Calculated properties

We ran transition-state theory on r²SCAN+rVV10 on (ethylcyclopentadienyl)(pyrrolyl)ruthenium adsorbed on a full inhibitor layer of (dimethylamino)trimethylsilane (bound by SiMe3(NMe2) + H* → SiC3H9* + C2H7N; 2.8 per nm²) on amorphous SiO2 surface bearing 4.1 OH groups per nm² (10 Pa gas pressure, 1.45 nm² cell) (remark: not checked against measurements; one patch of a glass that a learned potential made; the slab has a lower form; with estimated vibrations) and found that its log10 of the equilibrium fractional coverage by the intact molecule, ignoring reactions (250 °C) is -8.9.
We ran r²SCAN+rVV10 on the reaction [C4H11O3Si]* + HfCp(NMe2)3 → NMe2* + [C4H11O3Si]Hf(C5H5)(NMe2)2* (HfCp(NMe2)3 = (cyclopentadienyl)tris(dimethylamido)hafnium) at a full inhibitor layer of butyltrihydroxysilane (bound by Si(nBu)(OH)3 → SiC4H11O3* + ½ H2; 5.4 per nm²) on clean copper (111) surface (cell footprint 1.48 nm²) (remark: not checked against measurements; a surface atom is drawn up, over an unknown barrier; an inhibitor lifts off the surface, over an unknown barrier; from a constrained structure, not a true saddle; the reference layer relaxed to a lower form) and found that its transition-state energy (relative to the separated reactants) is 3.93 eV and its activation barrier (from the adsorbed state) is 4.51 eV.
We ran rev-vdW-DF2//r²SCAN+rVV10 on HfCl4 adsorbed on a full inhibitor layer of imidazole (bound by imidazole + OH* → C3H3N2* + H2O; 3.3 per nm²) on amorphous HfO2 surface bearing 6.7 OH groups per nm² (cell footprint 1.19 nm²) (remark: not checked against measurements; one patch of a glass that a learned potential made) and found that its molecular adsorption energy (negative if bound) is -1.91 eV.
When the reaction [C8H18O3P]* + Mo(CO)6 → [C8H18O3P]Mo(CO)5* + CO at a full inhibitor layer of octylphosphonic acid (bound by OctPO3H2 → PC8H18O3* + ½ H2; 5.0 per nm²), less one molecule per cell, on bare TiN(100) (1.78 nm² cell, gas at 10 Pa) is calculated with transition-state theory on r²SCAN+rVV10 (remark: not checked against measurements; from a constrained structure, not a true saddle; with estimated vibrations), the Arrhenius activation energy of the reaction from the adsorbed state (250 °C) is 3.56 eV, the log10 of the prefactor of the reaction from the adsorbed state in s⁻¹ (250 °C) is 10.6, the log10 of the rate constant of the reaction from the adsorbed state in s⁻¹ (250 °C) is -23.7 and the log10 of the reaction probability per collision (250 °C) is -35.5.
When MoF6 adsorbed on bare CoSi2(111), ending in a Si-Co-Si trilayer (1.10 nm² cell) is calculated with RPBE//r²SCAN+rVV10 (remark: not checked against measurements; includes a rearrangement of the surface; the adsorbed molecule has a nearly broken bond), the molecular adsorption energy (negative if bound) is -0.63 eV.
We ran r²SCAN+rVV10 on dimethylbis(methylcyclopentadienyl)hafnium adsorbed on a full inhibitor layer of aniline (bound by aniline → C6H6N* + ½ H2; 2.7 per nm²) on bare W(110) (1.48 nm² cell) and found that its shortest distance from the molecule's H to an inhibitor's H is 2.00 Å, its height of the precursor's Hf above the undisturbed layer's top heavy atom is 1.8 Å and its net Bader charge of the adsorbed molecule is 0.00 e.
When tris(acetylacetonato)rhodium adsorbed on a full inhibitor layer of aniline (bound by aniline → C6H6N* + ½ H2; 1.9 per nm²), less one molecule per cell, on bare Ru(0001) (1.57 nm² cell) is calculated with rev-vdW-DF2//r²SCAN+rVV10 (remark: not checked against measurements), the molecular adsorption energy (negative if bound) is -1.26 eV.
When Mo(CO)6 adsorbed on a full inhibitor layer of octylphosphonic acid (bound by OctPO3H2 + NH2* → PC8H18O3* + NH3; 4.3 per nm²), less one molecule per cell, on non-crystalline Si3N4 with 4.3 surface NH2 and 4.3 surface NH per square nanometer (cell footprint 1.16 nm²) is calculated with rev-vdW-DF2//r²SCAN+rVV10 (remark: not checked against measurements; one patch of a glass that a learned potential made; the reference layer relaxed to a lower form; the slab has a lower form), the molecular adsorption energy (negative if bound) is -0.43 eV.